First-principles data

Calculations on InPaGe2O8 in I-4m2, tetragonal with r2SCAN yield a mean Bader effective charge QB of In of 2.11 e, a mean Bader effective charge QB of Pa of 3.12 e, a mean Bader effective charge QB of Ge of 2.47 e and a mean Bader effective charge QB of O of -1.27 e.
With r2SCAN+U, we obtain for Rb2PuBr6 in Fm-3m, cubic a mean Bader effective charge QB of Rb of 0.89 e, a mean Bader effective charge QB of Pu of 2.08 e and a mean Bader effective charge QB of Br of -0.64 e.
Calculations on In3Te in P6_3/mmc, hexagonal with r2SCAN+rVV10 yield a mean Bader effective charge QB of In of 0.25 e and a mean Bader effective charge QB of Te of -0.75 e.
Calculations on Mg2Au4Sn in C2/m with r2SCAN yield a mean Bader effective charge QB of Mg of 1.64 e, a mean Bader effective charge QB of Au of -0.94 e and a mean Bader effective charge QB of Sn of 0.48 e.
With r2SCAN, we obtain for Li3SmSb2 in P-3m1, trigonal a mean Bader effective charge QB of Li of 0.86 e, a mean Bader effective charge QB of Sm of 1.62 e and a mean Bader effective charge QB of Sb of -2.10 e.
With r2SCAN+rVV10, we obtain for Bi3B5O12 in Pnma, orthorhombic a mean Bader effective charge QB of Bi of 2.03 e, a mean Bader effective charge QB of B of 2.43 e and a mean Bader effective charge QB of O of -1.52 e.
Calculations on Sc3N2 in P-3m1 with r2SCAN yield a mean Bader effective charge QB of Sc of 1.55 e and a mean Bader effective charge QB of N of -1.99 e.
Calculations on Ca2Ni4RhAs3 in P-4m2, tetragonal with r2SCAN yield a mean Bader effective charge QB of Ca of 1.40 e, a mean Bader effective charge QB of Ni of -0.10 e, a mean Bader effective charge QB of Rh of -0.48 e and a mean Bader effective charge QB of As of -0.64 e.